compound, symmetry, case, theory, remark, result
Sb4S3Se3, -, sheet, rVV10, -, E_f -0.25 eV per atom
tetragonal As3 Ca2 Cs5, I4/mmm, -, PET-MAD-S 1.6+D3(BJ) (machine-learned potential), -, arithmetic mean of the Voigt and Reuss shear moduli 13.33 GPa; VRH-averaged elastic modulus E 33.28 GPa; C11 40.30 GPa; C12 16.81 GPa; C13 11.01 GPa; C33 40.29 GPa
tetragonal indium(001) surface, I4/mmm, 6.8 Å film, LDA, "doubtful: the k-mesh, or the interpolation on it, may be too coarse", mean density of states in a window of roughly ±0.2 eV centred on E_F 0.440 states/eV per atom
tetragonal barium metaplumbate(100) surface, I4/mcm, 6.0 Å film, PBEsol, -, conduction band minimum below the vacuum level 4.65 eV